{"compound": "Sc2SnN", "space_group": "P6_3/mmc", "system": "Sn_i (q = 0), cell size N_atoms = 32", "method": "r²SCAN", "density of states within about 0.4 eV of the Fermi level [states/eV per atom]": 0.387}
{"compound": "(11-20) ordered Hg0.5Zn0.5O surface", "space_group": "R-3m", "system": "9.6 Å thick film", "method": "r²SCAN+D4", "ionization energy [eV]": 5.6}
{"compound": "(001) ScNbGe surface", "space_group": "I4/mmm", "system": "22.2 Å thick film", "method": "r²SCAN", "work function [eV]": 2.9}
{"compound": "ordered Zr0.5Ti2.5Pt2Ni", "space_group": "Pm", "method": "r²SCAN", "density of states within about 0.4 eV of the Fermi level [states/eV per atom]": 0.745}
{"compound": "(0001) Au3Sn3Bi surface", "space_group": "R-3", "system": "12.1 Å thick film", "method": "TM", "theoretical band gap [eV]": 0.0}
{"compound": "MoPtPd", "system": "(110) thin film, approximately 11 Å thick, indexed in the unit cell of the ordered structure", "method": "DFT-LDA", "density of states within about 0.2 eV of the Fermi level [states/eV per atom]": 0.882}
{"compound": "(100) Rh3Ga surface", "space_group": "Pmmn", "system": "8.7 Å thick film", "method": "rev-vdW-DF2", "remark": "doubtful: it includes the strain energy of another functional's geometry", "surface energy [J/m²]": 1.9}
{"compound": "(0001) Ni3Ge2 surface", "space_group": "R-3m", "system": "6.1 Å thick film", "method": "GGA-PBEsol", "density of states within about 0.2 eV of the Fermi level [states/eV per atom]": 0.668}
{"compound": "Ca2HfO4", "space_group": "Pbam", "method": "GGA-PBEsol", "formation energy [eV per atom]": -3.3}
{"compound": "Li4Ca2MgSi2N6", "space_group": "C2/m", "method": "SCAN0", "theoretical widest gap near the Fermi level [eV]": 5.663, "theoretical gap between filled and empty levels [eV]": 5.663}
{"compound": "(11-20) SrAgCu2 surface", "space_group": "R3m", "system": "8.6 Å thick film", "method": "GGA-PBEsol", "surface energy [J/m²]": 1.0}
{"compound": "CaPdMnGe2", "space_group": "I-4m2", "system": "(100) surface, 6.2 Å film", "method": "PBEsol+DMFT", "largest lasting moment of a d shell in the paramagnet [μB]": 3.582, "largest instantaneous moment of a d shell [μB]": 3.704}